Crystal, Symmetry, Case, Method, Remark, Result
transition state of the gas-phase abstraction TiCpCl3 + GeH3 → TiCpCl2 + GeH3Cl, -, doublet-state reaction, ωB97X-D3(BJ), -, r(Ti–Cl) for the bond being broken 2.22 Å; MBO of the breaking Ti–Cl bond 1.02; interatomic distance R(Ge-Cl) of the incipient bond 3.04 Å; Mayer's bond order for the nascent germanium-chlorine bond 0.14
second transition state in the aqueous cleavage of the Si-O bond of Si(OSiH3)(OH)2-OH (a cluster model of SiO2) by two HF, -, "3 further explicit waters, etchant at 1 mol/L, its parts already together, associative path; at this point: 3 H transfers", B3LYP-D4/C-PCM, -, interatomic distance r(Si-O) for the bond to the departing group 1.673 Å; imaginary frequency magnitude 503 cm^-1
Si(001)-(2×1) surface terminated with hydrogen except at the reaction site, -, "band of the symmetric Si-H stretch of SiH2 bonded to Cl and Ge (one mode per cell) at the reacting site after the step SiH2Cl2(g) → SiH2Cl* + Cl* (at the two atoms of one dimer (bare Si and bare Ge)), A_cell = 2.4 nm²", PBEsol, not checked against measurements; the product may have lower forms, infrared intensity per cell for polarization perpendicular to the surface 0.4 km/mol
"dissociation of adsorbed NbCl₅ into adsorbed NbCl₄ and Cl on the Nb-covered, Si-terminated NbSi₂(101̄2) surface (16.9 Nb nm⁻²)", -, lateral cell area: 1.53 nm², harmonic transition-state theory on RPBE//rev-vdW-DF2, "the surface itself rearranges; counts from the reactant's rearranged layer; the top may be too high, as its layer is in a higher form than the reactant's; the layer is metastable; only an estimate, as no saddle converged; may be too fast, as any rise to the separated fragments isn't counted", log₁₀ of the surface reaction probability per collision from the gas phase at 300 °C 0.0
the reaction Mo((CH3)3CN)2Cl* + Al(CH3)3Cl* → Mo((CH3)3CN)2(CH3)Cl* + Al(CH3)2Cl* on Mo(110), -, -, r²SCAN+rVV10//rev-vdW-DF2, "the same calculation in rev-vdW-DF2 missed its lab check; a pose with a barely broken bond is lower; the path may rise further; a lower minimum lies just before the saddle; only an estimate, as no saddle converged; further bonds break past the saddle", ΔE‡ from the separately adsorbed reactants 0.35 eV
α-Al₂O₃, "R3̄c, #167", "Irᵢ center, q = -2, S = 1/2, approximately C1 symmetry", PBEsol on HSE06 geometries, "a lower, rearranged state exists", N↑ − N↓ summed over all Al atoms 0.06 electrons; N↑ − N↓ summed over all Ir atoms 0.59 electrons; N↑ − N↓ summed over all O atoms 0.35 electrons
a-InZnO (In:Zn = 2:1), -, "In atom (bonded to 5 O; 3.95 Å from the defect) at interstitial H (charge -1; as H on metal; nearest metals Zn at 1.6 Å, Zn at 1.8 Å, Zn at 2.9 Å, In at 2.9 Å and In at 3.1 Å)", r2SCAN, "such values missed their lab check, which had only other elements; a learned potential made the glass; usually not the lowest form at this charge", ¹¹⁵In quadrupolar coupling constant C_Q 437 MHz; electric field gradient asymmetry parameter 0.20
hydroxylated m-HfO₂(1̄11) slab with 2.3 singly coordinated and 2.3 bridge-bonded OH groups per nm² of surface, -, "surface Hf atom (bonded to 6 O, and to F of the adsorbate; 1.6 Å below the adsorbate-free surface's top heavy atom) beside intact adsorbed SiMe3F, adsorption density 0.76 nm⁻²", r²SCAN ΔSCF on r²SCAN+rVV10 geometries, "its lab check passed, but had no case like this; at best metastable, as a reacted form is lower; less sure for a transition metal in a compound", "ΔBE(Hf 4f7/2) vs. the substrate peak 0.36 eV; Hf 4f7/2 core-level shift excluding final-state screening, relative to the same line of the substrate 0.23 eV; final-state contribution to the Hf 4f7/2 core-level shift relative to the substrate peak 0.13 eV"
zincblende GaP, -, "N_{P}–V_{P}, charge +3, atom: Ga with 1 N at 1.95 Å and 2 P at 2.34 Å, 2.0 Å from the defect", r²SCAN ΔSCF, "such values missed their lab check, which had only other elements; one k-point can split like atoms by about 0.3 eV", "ΔEB(Ga 2p) relative to the perfect crystal 1.68 eV; initial-state component of the gallium 2p XPS chemical shift, referenced to the defect-free host 1.56 eV; core-hole screening component of the gallium 2p XPS chemical shift vs. the defect-free crystal 0.12 eV"
ScF₃(100) surface at its five-coordinated site, -, "ligand transfer F* + Hacac → acac* + HF, which hands acac to a top Sc atom (originally bonded to 5 F), A = 1.62 nm² per surface cell", RPBE//r²SCAN+rVV10, not checked against measurements, energy of the most stable bound configuration located relative to reactants at infinite separation -0.93 eV; energy change from the most tightly bound state found to the separated products 0.80 eV
a-InGaZnO₄ (cooling rate 3 K/ps), -, "O atom (bonded to 1 In, 1 Ga and 1 Zn; 2.97 Å from the defect) at an O vacancy holding one H (charge +1; as H on metal; the missing O was bonded to 2 In and 2 Zn; nearest metals Zn at 1.9 Å, In at 2.0 Å, Zn at 2.3 Å, In at 2.4 Å and Ga at 3.4 Å)", LAK on r²SCAN geometries, such values missed their lab check; a learned potential made the glass, C_Q(¹⁷O) 4.04 MHz
CuAu-I ordered In₀.₅Ga₀.₅As, "P4̄m2, #115", "Heᵢ center, alloy with ordered site occupancies, in the most stable geometry found along its diffusion pathway", r2SCAN, a rival form or path lies close; not checked against measurements, "minimum principal component of the elastic dipole tensor for q = 0 (positive = expansive) 1.4 eV; median of the three elastic dipole tensor eigenvalues for the defect with charge 0 (positive when the crystal tends to expand) 1.7 eV; highest principal component of the elastic dipole tensor, P_max (charge state 0, positive for expansion of the host) 2.0 eV"